## Fe6ZnSi in P4/mmm, on the lattice of Fe6SnSi
r2SCAN meta-GGA results
remark: doubtful: it relaxed to a cell whose proportions differ from the given one's by over 8%; without LO-TO splitting
highest Γ-point phonon frequency: 308 cm⁻¹

## Rb2MgSiS4 in I-42m
MACE-MPA-0 (machine-learned potential) results
atomic volume: 26 Å³/atom

## TiTa4 in R-3m, -3.6% biaxial strain in the (0001) plane
r2SCAN meta-GGA results
electronic DOS in a window of about ±0.2 eV centered on the Fermi energy: 1.481 states/eV per atom
ΔE vs. the undeformed cell: 43.47 meV atom⁻¹
mean biaxial stress (tension positive): -10.80 GPa

## AgInS2 in C2/m
r2SCAN meta-GGA results
direction-averaged optical dielectric constant: 6.265
orientationally averaged refractive index in the long-wavelength limit: 2.503
observed: AgInS2 (chalcopyrite, I-42d): refractive index = 2.5

## LaZrGe in P4/nmm
r2SCAN meta-GGA results
ρλ along the c-axis: 49.95 10⁻¹⁶ Ω m²

## ScTiCu4In2 in P4/mmm
r2SCAN meta-GGA results
phonon-limited basal-plane resistivity at 300 K: 15.05 μΩ cm
c-axis electron-phonon resistivity at 300 K: 14.54 μΩ cm
electron-phonon coupling constant λ: 0.193
electron mean free path at 300 K: 12.54 nm

## BaAlAuGa2 in Imm2
DFT (PBEsol) results
electrical resistivity at 300 K: 21 μΩ cm

## SrFe2S4 in I4/m
TASK results
magnetization M: 0.0 Bohr magnetons per atom

## BaAu2O4 in I41/a, +2.4% uniaxial strain along [001]
WC results
calculated energy gap: 1.4 eV

## MgZn2CdS3Se in Cm
r2SCAN meta-GGA results
mass per unit volume: 4.092 g/cm³
average nearest-neighbour interatomic distance: 2.396 Å
lattice parameter a: 13.21 Å
b: 3.965 Å
unit-cell parameter c: 6.964 Å
conventional unit cell angle β: 99.97 °

## FeN4 in P-1
r2SCAN meta-GGA results
lattice parameter a: 2.959 Å
b: 3.747 Å
unit-cell parameter c: 3.765 Å
mass per unit volume: 4.991 g/cm³
average nearest-neighbour interatomic distance: 1.448 Å
shortest N–X distance (X in the first shell): 1.314 Å

## Ba4SiGeO4Se4 in Pm
DFT (PBEsol) results
static dielectric constant ε0: 13

## Ni2PdPt3Sb6 in R-3
r2SCAN meta-GGA results
mass per unit volume: 10.86 g/cm³
average nearest-neighbour interatomic distance: 2.671 Å
lattice parameter a: 7.104 Å
unit-cell parameter c: 16.16 Å
average distance from Ni to its 8 nearest neighbors: 2.673 Å
average distance from Pd to its 8 nearest neighbors: 2.741 Å

## SrSn2S3 in I4/mmm
MS2 results
atomic volume: 25 Å³/atom

## LaSbO4 in Cmmm
PET-OMAD-S (machine-learned potential) results
bulk modulus B0: 135 GPa

## OsPdAs in F-43m
optB88-vdW results
atomic volume: 17 Å³/atom

## YSc2InN4 in Pmmm
r2SCAN meta-GGA results
distance from yttrium to the furthest atom in its first coordination sphere: 2.350 Å

## Be2Zn4S2TeSe3 in C2
r2SCAN meta-GGA results
average distance from Be to its 4 nearest neighbors: 2.247 Å

## TaW2S4 in C2/m
PET-OMat-S (machine-learned potential) results
GH: 72.56 GPa
E_Hill: 183.5 GPa
isotropic Poisson ratio (VRH): 0.265
longitudinal sound velocity vl (polycrystalline): 4.845 km/s
polycrystalline shear wave velocity: 2.741 km/s
θD from elastic constants: 355.6 K

## Cs2LiIrCl6 in Fm-3m
r2SCAN meta-GGA results
GH: 11.64 GPa
E_Hill: 30.26 GPa
isotropic Poisson ratio (VRH): 0.300
longitudinal sound velocity vl (polycrystalline): 3.062 km/s
polycrystalline shear wave velocity: 1.637 km/s

## 8H-silicon carbide in P63mc, +3% uniaxial strain along [1-100]
r2SCAN+D3(BJ)-ATM results
lowest zone-centre optic mode frequency (negative when imaginary): 113.2 cm⁻¹
direction-averaged optical dielectric constant: 6.645
orientationally averaged refractive index in the long-wavelength limit: 2.578
observed: unstrained SiC (α): electronic permittivity = 6.7 (from n squared); unstrained SiC (α, P63mc): refractive index = 2.55

## HfIn3N4 in Pm-3m, -0.8% biaxial strain in the (110) plane
GFN1-xTB (tight binding) results
remark: without LO-TO splitting
highest Γ-point phonon frequency: 325 cm⁻¹

## A15 Mo3Sn in Pm-3n, -0.8% biaxial strain in the (110) plane
PET-MAD-S 1.6 (machine-learned potential) results
ΔE vs. the undeformed cell: 2.436 meV atom⁻¹
mean biaxial stress (tension positive): -2.962 GPa

## Sc6Au4AlIn in I4/mmm
HSE06 hybrid DFT results
electronic DOS in a window of about ±0.4 eV centered on the Fermi energy: 0.454 states/eV per atom